DFT results

| Compound | Space group | Functional | Result |
|---|---|---|---|
| CdGe2MgP4 | #82 | DFT (r2SCAN) | electron density-of-states effective mass 1.4 mₑ; conduction band effective density of states Nc at 300 K 4.2e+19 cm⁻³; energy of the next conduction band above the lowest one 0.00 eV; mh 0.50 mₑ; mdh* 0.53 mₑ; hole effective density of states (Nv) at 300 K 9.7e+18 cm⁻³ |
| CsVMoO6 (cesium vanadium molybdenum oxide) | #143 | DFT (r2SCAN) | electron density-of-states effective mass 8.7 mₑ; conduction band effective density of states Nc at 300 K 6.4e+20 cm⁻³; energy of the next conduction band above the lowest one 0.24 eV; mh 4.5 mₑ; mdh* 5.8 mₑ; hole effective density of states (Nv) at 300 K 3.5e+20 cm⁻³ |
| CoFeO8P2 | #1 | r2SCAN+U | electron density-of-states effective mass 5.6 mₑ; conduction band effective density of states Nc at 300 K 3.4e+20 cm⁻³; splitting between the lowest CB and the next like-spin CB 0.55 eV; absolute energy difference between the majority- and minority-spin conduction band edges 0.16 eV; mh 3.9 mₑ; mdh* 4.8 mₑ |
| CsRb2Cu3As2 (cesium rubidium copper arsenide) | #166 | r2SCAN+rVV10 | electron density-of-states effective mass 1.0 mₑ; conduction band effective density of states Nc at 300 K 2.6e+19 cm⁻³; energy of the next conduction band above the lowest one 0.28 eV; mh 1.2 mₑ; mdh* 3.5 mₑ; hole effective density of states (Nv) at 300 K 1.6e+20 cm⁻³ |
| FH3O | #62 | r2SCAN+rVV10 | electron density-of-states effective mass 0.54 mₑ; conduction band effective density of states Nc at 300 K 9.9e+18 cm⁻³; energy of the next conduction band above the lowest one 3.85 eV; mh 5.7 mₑ; mdh* 8.6 mₑ; hole effective density of states (Nv) at 300 K 6.3e+20 cm⁻³ |
| Fr2PtCl6 (francium platinum chloride) | #225 | r2SCAN+rVV10 | electron density-of-states effective mass 1.9 mₑ; conduction band effective density of states Nc at 300 K 6.8e+19 cm⁻³; energy of the next conduction band above the lowest one 0.54 eV; mh 12 mₑ; mdh* 26 mₑ; hole effective density of states (Nv) at 300 K 3.4e+21 cm⁻³ |
| K2TeI4Cl2 | C2/m | r2SCAN+rVV10 | electron density-of-states effective mass 0.47 mₑ; conduction band effective density of states Nc at 300 K 8e+18 cm⁻³; energy of the next conduction band above the lowest one 0.89 eV; mh 1.2 mₑ; mdh* 3.5 mₑ; hole effective density of states (Nv) at 300 K 1.6e+20 cm⁻³ |
| CdUF6 (cadmium uranium fluoride) | #225 | r2SCAN+U | electron density-of-states effective mass 5.8 mₑ; conduction band effective density of states Nc at 300 K 3.5e+20 cm⁻³; splitting between the lowest CB and the next like-spin CB 0.11 eV; absolute energy difference between the majority- and minority-spin conduction band edges 0.82 eV; mdh* 24 mₑ; hole effective density of states (Nv) at 300 K 2.9e+21 cm⁻³ |